Simulation summary

Crystal	Symmetry	Functional	Result
CaIrAuGa2	P4/nmm	r2SCAN meta-GGA	energy width ΔE of the hyperbolic window 0.00 eV; average interband contribution to Im(ε) in the 800–2500 nm range 48
Pd3Ge4	R-3m	r2SCAN meta-GGA	interband imaginary permittivity ε″ at 0.5 eV 51; interband imaginary permittivity ε″ at 0.75 eV 40; interband imaginary permittivity ε″ at 1 eV 41; interband imaginary permittivity ε″ at 1.25 eV 35; interband imaginary permittivity ε″ at 1.5 eV 22; interband imaginary permittivity ε″ at 2 eV 17
MgHfCo2	P4/mmm	r2SCAN meta-GGA	real part of the dielectric function at 633 nm 2.4; ε″(633 nm) 25
CuAu5Ga4	C2/m	r2SCAN meta-GGA	elastic tensor component C46 -3.0 GPa